Compound	Space group	Case	Method	Remark	Activation energy of diffusion with equilibrium vacancies [eV]	Activation energy of diffusion at a fixed vacancy concentration [eV]
Hf	P63/mmc	Co migration by the vacancy mechanism, on Hf's site, paired with a vacancy of Hf	DFT-r2SCAN	this method missed its lab check on differences between solutes; a lower path may be missing; may be too low, as another hop didn't converge	3.26	0.74